| crystal | space group | case | functional | remark | result |
|---|---|---|---|---|---|
| quaternary Heusler CrFeCoGa | F-43m | - | r2SCAN | doubtful: the cells may be in different spin or electronic states, so their differences needn't come from the stated change | wavenumber of the lowest-lying optical phonon at the Brillouin zone centre (negative if imaginary) 190.3 cm⁻¹ |
| Ba2PdAuP2 | P-6m2 | at 4 GPa | r2SCAN | - | wavenumber of the lowest-lying optical phonon at the Brillouin zone centre (negative if imaginary) 68.51 cm⁻¹ |
| SrCa2SnO | No. 123 | - | HSE06 | - | wavenumber of the lowest-lying optical phonon at the Brillouin zone centre (negative if imaginary) 92.34 cm⁻¹ |
| GaIn3As4 | No. 10 | at p = 1.5 GPa | PET-OMAD-S (machine-learned potential) | - | wavenumber of the lowest-lying optical phonon at the Brillouin zone centre (negative if imaginary) 10.99 cm⁻¹ |
| InAl7N5AsP2 | No. 6 | - | PET-OMAD-S (machine-learned potential) | - | wavenumber of the lowest-lying optical phonon at the Brillouin zone centre (negative if imaginary) 59.78 cm⁻¹ |
| MgTlSbCl6 | P312 | - | HSE06 | - | wavenumber of the lowest-lying optical phonon at the Brillouin zone centre (negative if imaginary) 19.93 cm⁻¹ |
| Zn2Al2Se5 | No. 164 | - | r2SCAN+D3(BJ) | - | wavenumber of the lowest-lying optical phonon at the Brillouin zone centre (negative if imaginary) -61.64 cm⁻¹ |
| Hf2SnSSe5 | No. 156 | - | rVV10 | - | wavenumber of the lowest-lying optical phonon at the Brillouin zone centre (negative if imaginary) 17.23 cm⁻¹ |
| Ta2Mo3 | No. 69 | - | MACE-MPA-0 (machine-learned potential) | - | wavenumber of the lowest-lying optical phonon at the Brillouin zone centre (negative if imaginary) 72.57 cm⁻¹ |
| Cs2YScS4 | P-3m1 | - | PBEsol | - | wavenumber of the lowest-lying optical phonon at the Brillouin zone centre (negative if imaginary) 49.75 cm⁻¹; mean κ_lat (T = 300 K) 3.340 W/(m·K); phonon thermal conductivity perpendicular to the c-axis at 300 K 3.850 W/(m·K); lattice contribution to the c-axis thermal conductivity at 300 K 2.320 W/(m·K); isotopically pure lattice thermal conductivity κ_pure at 300 K, averaged over x, y and z 3.347 W/(m·K) |
| SrAcGaO4 | No. 107 | in the unit cell of SrAcAlO4 | r2SCAN | - | wavenumber of the lowest-lying optical phonon at the Brillouin zone centre (negative if imaginary) 109.7 cm⁻¹; mean electronic dielectric constant ε∞ 4.076; zero-frequency electronic refractive index (directional average) 2.019; optical anisotropy Δn (ne − no) 0.015 |
| HfPtPdZn | I-4m2 | - | PBEsol | - | wavenumber of the lowest-lying optical phonon at the Brillouin zone centre (negative if imaginary) 113.0 cm⁻¹ |
| A15 Cr3Si | - | ε_biax = -3.6% in the (001) plane, all other strains zero | PET-OMat-S (machine-learned potential) | - | wavenumber of the lowest-lying optical phonon at the Brillouin zone centre (negative if imaginary) 229.6 cm⁻¹ |
| La4PAsSb2 | No. 10 | uniaxial strain ∥ [001]: +1% | PET-OMat-S (machine-learned potential) | - | wavenumber of the lowest-lying optical phonon at the Brillouin zone centre (negative if imaginary) 65.52 cm⁻¹ |
| Ti3FeRh2 | No. 123 | - | PBEsol | - | wavenumber of the lowest-lying optical phonon at the Brillouin zone centre (negative if imaginary) 68.00 cm⁻¹ |
| MgCdSeS | No. 25 | -0.75% isotropic strain within the (001) plane | HSE06 | - | wavenumber of the lowest-lying optical phonon at the Brillouin zone centre (negative if imaginary) 37.08 cm⁻¹ |
| ZrMo3CN | No. 44 | - | SevenNet-0 (machine-learned potential) | - | wavenumber of the lowest-lying optical phonon at the Brillouin zone centre (negative if imaginary) 111.7 cm⁻¹ |
| Mg2SnS3O | No. 8 | [001], [010] shear strain component = +5.4% | r2SCAN | - | wavenumber of the lowest-lying optical phonon at the Brillouin zone centre (negative if imaginary) 85.00 cm⁻¹ |
| Mg3ZnSeTe3 | No. 8 | ε_biax = +1.5% in the (100) plane, all other strains zero | r2SCAN | - | wavenumber of the lowest-lying optical phonon at the Brillouin zone centre (negative if imaginary) 44.87 cm⁻¹ |
| BaAsPN4 | No. 9 | - | r2SCAN | - | wavenumber of the lowest-lying optical phonon at the Brillouin zone centre (negative if imaginary) 85.38 cm⁻¹; mean electronic dielectric constant ε∞ 4.709; zero-frequency electronic refractive index (directional average) 2.170 |
| CoBiS | No. 31 | - | LDA | - | wavenumber of the lowest-lying optical phonon at the Brillouin zone centre (negative if imaginary) 89.49 cm⁻¹ |
| Cd2ZnTe3 | No. 156 | ε_biax = +1% in the (0001) plane, all other strains zero | r2SCAN | - | wavenumber of the lowest-lying optical phonon at the Brillouin zone centre (negative if imaginary) 28.32 cm⁻¹ |
| Mo3Te5Se | No. 146 | - | rVV10 | - | wavenumber of the lowest-lying optical phonon at the Brillouin zone centre (negative if imaginary) 92.01 cm⁻¹ |
| Zr2AgAuZn2 | No. 187 | - | SOGGA | - | wavenumber of the lowest-lying optical phonon at the Brillouin zone centre (negative if imaginary) 84.67 cm⁻¹ |